Computed values

Q: What does LDA give for an Ag2SiS3(100) slab (Cmc2_1) (11.4 Å slab)?
A: The E_vac − E_VBM is 5.95 eV.